DFT-r2SCAN gives the coincidence interface of B20 CoSi(001) with two sheets of graphene (4:15 interface supercell, layers twisted by 15°, graphene lattice strained 0.8% and -3%) (remark: not checked against measurements; an idealized interface; the interface was relaxed in a higher electronic state; its electronic or magnetic state is unsure) a work of separation on the CoSi side of the interface, with the CoSi interfacial layer left behind of 3.28 J m⁻². DFT-r2SCAN gives the coincidence interface of B20 CoSi(001) with Ta-terminated WC-type TaN(0001) (coincidence-site match of 8:21 surface cells, θ = 0°, TaN strain -0.5%, -1.5%) (remark: not checked against measurements; an idealized interface; the interface was relaxed in a higher electronic state; its electronic or magnetic state is unsure) a work of separation on the CoSi side of the interface, with the CoSi interfacial layer left behind of 3.03 J m⁻².